Simulation summary

With r2SCAN meta-GGA, we obtain for Ta2W2Mo (I4mm) (+3% [100] uniaxial strain, lateral dimensions fixed) a near-Fermi-level density of states (DOS, window half-width ≈ 0.2 eV) of 0.516 states/eV per atom, a strain energy of 19.08 meV per atom and a uniaxial normal stress (compression negative) of 11.74 GPa.
Calculations on BaMg4Ga2Al (P4/mmm) with vdW-DF3-opt1 yield a near-Fermi-level density of states (DOS, window half-width ≈ 0.2 eV) of 0.473 states/eV per atom.
With r2SCAN meta-GGA, we obtain for PbO2 (Fm-3m) a near-Fermi-level density of states (DOS, window half-width ≈ 0.2 eV) of 0.244 states/eV per atom, a Fermi velocity averaged over the Fermi surface of 2.128 10⁵ m/s and an energy per atom referenced to the Pnnm structure of 119.9 meV per atom.
With LDA (VWN), we obtain for Mg4CuGa (I422) (ε_biax = +3% in the (100) plane) a near-Fermi-level density of states (DOS, window half-width ≈ 0.2 eV) of 0.359 states/eV per atom.
Calculations on alpha-Sn (Fd-3m) (+4.5% biaxial strain in the (001) plane) with r2SCAN+D3(BJ) yield a near-Fermi-level density of states (DOS, window half-width ≈ 0.2 eV) of 0.065 states/eV per atom, a strain energy of 27.06 meV per atom and a ⟨σ∥⟩ (tension positive) of 2.622 GPa.
Calculations on TaPd2 (Immm) (-2.25% biaxial strain in the (100) plane, other dimensions held) with r2SCAN+rVV10 yield a near-Fermi-level density of states (DOS, window half-width ≈ 0.2 eV) of 0.524 states/eV per atom, a Fermi velocity averaged over the Fermi surface of 5.508 10⁵ m/s, a strain energy of 28.42 meV per atom and a ⟨σ∥⟩ (tension positive) of -13.85 GPa.
With HSE06 hybrid DFT, we obtain for TiTaNb2 (F-43m) a near-Fermi-level density of states (DOS, window half-width ≈ 0.2 eV) of 1.429 states/eV per atom and a Fermi velocity averaged over the Fermi surface of 4.882 10⁵ m/s.
Calculations on WZnAl2 (I-4m2) (at a pressure of 5 GPa) with MS2 yield a near-Fermi-level density of states (DOS, window half-width ≈ 0.2 eV) of 0.131 states/eV per atom.
With mBEEF, we obtain for Pt3Au2 (P-3m1) (+3% biaxial strain in the (11-20) plane) a near-Fermi-level density of states (DOS, window half-width ≈ 0.2 eV) of 0.823 states/eV per atom, a strain energy of 26.16 meV per atom and a ⟨σ∥⟩ (tension positive) of 9.072 GPa.
Calculations on Co2IrSi3 (P4/mmm) (in the unit cell of Ru2IrSi3) with LDA (VWN) yield a near-Fermi-level density of states (DOS, window half-width ≈ 0.2 eV) of 0.988 states/eV per atom, a spin polarisation in the vicinity of the Fermi level of -29.58 % and a max. atomic spin moment ms of 0.364 μB.
With MS-B86bl, we obtain for ZrGa2Al (P4/mmm) a near-Fermi-level density of states (DOS, window half-width ≈ 0.2 eV) of 0.460 states/eV per atom.
Calculations on Co3PtGeSi3 (R3) (in the unit cell of Co3NiGeSi3) with DFT (PBEsol) yield a near-Fermi-level density of states (DOS, window half-width ≈ 0.2 eV) of 0.423 states/eV per atom.
Calculations on V2Mo (Fmmm) with HISS yield a near-Fermi-level density of states (DOS, window half-width ≈ 0.2 eV) of 0.811 states/eV per atom and a Fermi velocity averaged over the Fermi surface of 5.402 10⁵ m/s.
Calculations on SrPbCu2As2 (P-3m1) (in the unit cell of SrBaCu2As2) with DFT (PBEsol) yield a near-Fermi-level density of states (DOS, window half-width ≈ 0.2 eV) of 0.243 states/eV per atom.
With OFR2, we obtain for ScRhPtSn (I-4m2) a near-Fermi-level density of states (DOS, window half-width ≈ 0.2 eV) of 0.361 states/eV per atom and a Fermi velocity averaged over the Fermi surface of 3.141 10⁵ m/s.
With DFT (PBEsol), we obtain for Ta4MoW5 (P4/mmm) a near-Fermi-level density of states (DOS, window half-width ≈ 0.2 eV) of 0.512 states/eV per atom, a Voigt–Reuss–Hill shear modulus of 103.1 GPa, a Young's modulus E in the Hill approximation of 274.5 GPa, a C11 of 431.9 GPa, a C12 of 205.2 GPa and a C13 of 183.5 GPa.
Calculations on Cu2PS4 (I-42m) with MGGAC yield a near-Fermi-level density of states (DOS, window half-width ≈ 0.2 eV) of 0.981 states/eV per atom.
With DFT (PBEsol), we obtain for Pt5Au (P4/mmm) a near-Fermi-level density of states (DOS, window half-width ≈ 0.2 eV) of 1.468 states/eV per atom.
Calculations on La2NiO2 (I4/mmm) with DFT-LDA (remark: doubtful: the cell's symmetry or starting geometry may have kept it from a lower structure) yield a near-Fermi-level density of states (DOS, window half-width ≈ 0.2 eV) of 0.570 states/eV per atom and a max. atomic spin moment ms of 0.000 μB.
Calculations on TiZr3 (P4/mmm) (on the lattice of TiTa3) with DFT (PBEsol) yield a near-Fermi-level density of states (DOS, window half-width ≈ 0.2 eV) of 1.244 states/eV per atom, a Fermi velocity averaged over the Fermi surface of 4.025 10⁵ m/s, an isotropically averaged Drude plasma energy of 6.510 eV, an in-plane Drude plasma frequency of 6.458 eV, an intraband plasma frequency ωp (E ∥ c) of 6.612 eV and a mean ρ0 × λ over crystal directions of 5.979 10⁻¹⁶ Ω m².
With BEEF-vdW, we obtain for CaLaNi (Cmcm) a near-Fermi-level density of states (DOS, window half-width ≈ 0.2 eV) of 0.920 states/eV per atom.
With r2SCAN+D3(BJ), we obtain for Ti3S3Se2Te (R3) (+3.6% [0001] uniaxial strain, lateral dimensions fixed) a near-Fermi-level density of states (DOS, window half-width ≈ 0.2 eV) of 0.277 states/eV per atom, a strain energy of 2.920 meV per atom and a uniaxial normal stress (compression negative) of 1.085 GPa.
Calculations on ZrRh2 (P63/mmc) (in the unit cell of NbRh2) with DFT (PBEsol) yield a near-Fermi-level density of states (DOS, window half-width ≈ 0.2 eV) of 0.490 states/eV per atom, an isotropically averaged Drude plasma energy of 3.659 eV, an in-plane Drude plasma frequency of 3.187 eV, an intraband plasma frequency ωp (E ∥ c) of 4.454 eV, a mean ρ0 × λ over crystal directions of 16.18 10⁻¹⁶ Ω m² and a basal-plane resistivity scaling figure of merit (ρ0λ) of 23.85 10⁻¹⁶ Ω m².
Calculations on Ba2Sb (Fm-3m) with HSEsol yield a near-Fermi-level density of states (DOS, window half-width ≈ 0.2 eV) of 0.507 states/eV per atom and a Fermi velocity averaged over the Fermi surface of 5.054 10⁵ m/s.
With r2SCAN meta-GGA, we obtain for CuInBi (P63mc) a near-Fermi-level density of states (DOS, window half-width ≈ 0.2 eV) of 0.435 states/eV per atom.
Calculations on TiMoGe2 (Imm2) with vdW-DF-cx yield a near-Fermi-level density of states (DOS, window half-width ≈ 0.2 eV) of 0.724 states/eV per atom and a Fermi velocity averaged over the Fermi surface of 3.718 10⁵ m/s.
With DFT (PBEsol), we obtain for HfNbRuZn (I4/mmm) (+3.38% shear strain between [001] and [110]) a near-Fermi-level density of states (DOS, window half-width ≈ 0.2 eV) of 0.733 states/eV per atom, a strain energy of 3.687 meV per atom and a τ_shear of 2.224 GPa.
Calculations on Ti2CuPdGa2 (P-6m2) with HSE06 hybrid DFT yield a near-Fermi-level density of states (DOS, window half-width ≈ 0.2 eV) of 0.552 states/eV per atom.
Calculations on Ir2CuAl (P4/mmm) with HSEsol yield a near-Fermi-level density of states (DOS, window half-width ≈ 0.2 eV) of 0.684 states/eV per atom and a Fermi velocity averaged over the Fermi surface of 4.074 10⁵ m/s.
With HSE06 hybrid DFT, we obtain for BaCuSiGe2 (I4mm) a near-Fermi-level density of states (DOS, window half-width ≈ 0.2 eV) of 0.155 states/eV per atom.
With r2SCAN meta-GGA, we obtain for HfVNi2Ge4 (P4mm) (on the lattice of HfTiNi2Ge4) (remark: doubtful: the cells may be in different spin or electronic states, so their differences needn't come from the stated change) a near-Fermi-level density of states (DOS, window half-width ≈ 0.2 eV) of 0.529 states/eV per atom.
With OFR2, we obtain for Hf2TaN (Cmmm) a near-Fermi-level density of states (DOS, window half-width ≈ 0.2 eV) of 0.419 states/eV per atom.